- Si(111) surface with each topmost Si atom bonded to one H atom, etch step (*Si)GeCl3 + HF(g) + H2O(g) → *SiH + GeCl3F(g) + H2O(g) (HF breaking the last Ge-Si back bond, with H2O as the proton's relay), in-plane cell area of 1.15 nm²: r2SCAN+rVV10 Δμz per cell (TS − initial surface, z pointing out of the surface) 0.09 e Å, Hirshfeld atomic charge q(Si) of the reacting atom at the TS 0.02 e, Hirshfeld atomic charge q(Ge) of the reacting atom at the TS 0.38 e, Hirshfeld atomic charge q(F) of the reacting atom at the TS -0.21 e, Hirshfeld atomic charge q(O) of the reacting atom at the TS -0.14 e, change in perpendicular dipole moment per cell from the starting surface to the end of the step (positive towards the vacuum, any evolved gas removed) 0.42 e Å